β-gallium oxide (C2/m, No. 12), C atom occupying an O lattice site, Wyckoff position 4i, 3-fold coordinated by Ga, average bond length 1.87 Å
functional: DD-RSH-CAM
C–O nearest-neighbour bond length for charge +6: 1.24 angstrom
off-center displacement of C (charge state +6): 1.56 angstrom

rhombohedral YOF (R-3m), interstitial C
functional: DD-RSH-CAM
remark: this charge state isn't settled
C–O nearest-neighbour bond length for charge -1: 1.36 angstrom
C–O nearest-neighbour bond length for charge -2: 1.45 angstrom
C–Y nearest-neighbour bond length for charge -4: 2.18 angstrom